single Al adatom at an Ta-substituted A-type step of Al(111), with every second edge atom replaced by Ta
functional: r2SCAN+rVV10
remark: this method missed its lab check on metal adatoms; a lower site may have been missed; the adatom is metastable, as it's lower once it enters or rearranges the surface; the added element's arrangement is assumed
step-foot adsorption energy, E$_{ads}$ = E(slab+atom) − E(slab) − E(atom): -4.069 eV

hexagonal WC (P-6m2), WC-type phase, uniaxially strained normal to (0001), no Poisson relaxation
functional: r²SCAN
remark: past the first instability in r2SCAN
minimum eigenvalue of the acoustic tensor at 15% tensile strain: 120.1 GPa
minimum eigenvalue of the acoustic tensor at 18% tensile strain: 82.9 GPa
minimum eigenvalue of the acoustic tensor at 21% tensile strain: 49.7 GPa

InP, Pd$_\text{In}$, M$_{tot}$ = 2 μ_B at q = +1, M$_{tot}$ = 3 μ_B at q = 0
functional: HSE06
remark: the same atoms are lower as another defect; the spin is unsure; such values missed their lab check
full width at half maximum of the emission band at 0 K for electron capture at charge +1: 0.12 eV

elementary step CH$_{3}$CH$_{2}$OH* ⟶ CH$_{3}$CH$_{2}$O* + H* on a Ru(0001) surface precovered with 2,4-dimethylpentadienyl (C7H11) at 1.3 nm⁻², 1.59 nm² cell, dmpd: 2,4-dimethylpentadienyl
functional: RPBE//rev-vdW-DF2
remark: any barrier to entering the layer is left out
TS energy vs. gas-phase reactant: 0.86 eV

initially bare tetragonal SrTiO3(001), SrO-ended, after replacing 0.8 O per nm² by S, 1.21 nm^2 surface supercell
functional: HSE06//r2SCAN+rVV10
vacuum-level shift ΔE$_{vac}$ from the unmodified surface, with the slab-interior potential as reference: 0.73 eV

gaseous IrCp(CO)(thf)⁻, doublet, in loosely held pieces, anion of: carbonyl(cyclopentadienyl)(tetrahydrofuran)iridium
functional: ωB97X-D3(BJ)
energy of zero-point vibrations: 5.710 eV

H$_{3}$O⁺-mediated Y–O bond hydrolysis in Y(OH)F(H$_{2}$O)–OY(OH)$_{2}$(H$_{2}$O) (Y$_{2}$O$_{3}$ cluster model) in aqueous solution, explicit solvation by 3 extra waters, 1 molar etchant, hydrolytic mechanism
functional: r2SCAN-D4/SMD//B3LYP-D4
remark: this method missed its lab check; includes the metal's uptake of water; the metal may hold too few waters; forms with a further bridge, which can be much lower, were left out
Gibbs energy change ΔG for forming the prereaction complex from the separated reactants at 25 °C: -134.0 kJ mol⁻¹
Gibbs energy of activation Δ‡G from separated reactants (yttrium–oxygen bond cleavage, T = 25 °C): -91.2 kJ mol⁻¹
G$_{rel}$ of the product complex (25 °C, reference: infinitely separated reactants): -104.8 kJ mol⁻¹

Ti substitution for Ir at the coincidence-lattice interface between IrAl(110) and O-terminated α-quartz SiO$_{2}$(0001), one impurity atom per 1.27 nm², near-coincidence match of 10:6 surface cells, in-plane rotation 0°, misfit accommodated by straining SiO$_{2}$ 1.4% and -0.6%
functional: r²SCAN
remark: this method missed its lab check; an idealized interface, with no sites tried inside the SiO2; the partner has distorted; the host has moments that may be an artifact; the conductor would break within itself first; the fracture surfaces are metastable; the bare oxygen-rich face may have a lower form
ΔW$_{sep}$ per solute atom (Rice-Wang), solute on the IrAl fracture surface, negative for embrittlement: 0.84 eV
ΔW$_{sep}$ (solute on the IrAl fracture surface): 0.11 J/m^2

water-solvated [NbO(C$_{3}$H$_{2}$O$_{4}$)(C$_{3}$H$_{3}$O$_{4}$)(H$_{2}$O)$_{2}$] complex, distorted pentagonal bipyramidal, singlet, ligand bound by 4 carboxyl O, protonated at carboxyl O; ligand, in any protonation state: malonate
functional: ωB97M-V/SMD//B3LYP-D4 with no outer waters
intrinsic atomic orbital partial charge on niobium: 1.82 e
net charge on the C$_{3}$H$_{2}$O$_{4}$ ligand from IAO population analysis: -1.14 e
net charge on the C$_{3}$H$_{3}$O$_{4}$ ligand from IAO population analysis: -0.41 e
average net charge per water ligand from IAO population analysis: 0.15 e
IAO-derived charge on the oxo (=O) ligand: -0.58 e
IAO charge on the most positive H: 0.447 e

metathesis reaction Ga(CH$_{3}$)$_{2}$F + Al(CH$_{3}$)$_{3}$ → Ga(CH$_{3}$)$_{3}$ + Al(CH$_{3}$)$_{2}$F in the gas phase
functional: ωB97X-D3(BJ)
d(Ga–C) of the new bond in the first product: 1.97 Å
Ga–C Mayer bond order in the first product (new bond): 1.03
Hirshfeld atomic charge of gallium in product 1: 0.52 e
Al-F bond length in the second product (bond formed by the reaction): 1.67 Å
Mayer bond order (MBO) of the newly formed Al–F bond in the second product: 1.06
q$_{Hirshfeld}$(Al) in product 2: 0.65 e

uncovered (110) face of molybdenum, C atom (bonded to 2 H, N and C; one of 4 alike) of intact adsorbed SiH2(NEt2)2, coverage 0.65 × 10¹⁴ cm⁻²
functional: RPBE ΔSCF on r2SCAN+rVV10 geometries
remark: its lab check passed, but had no case like this; at best metastable, as a reacted form is lower
C 1s binding energy (referenced to the Fermi level, calibrated to one measured line): 285.73 eV

added Ti atom in a-Ta$_{50}$Si$_{20}$N$_{30}$, geometry-optimized from the largest cavities, site average
functional: r²SCAN
remark: this method missed its lab check; a learned potential made the glass; an estimate, as the glass settled further at some sites; other atoms move most in some hops; single hops understate the barrier to diffusion
saddle-point energy of the lowest-barrier hop relative to bulk Ti: 1.00 eV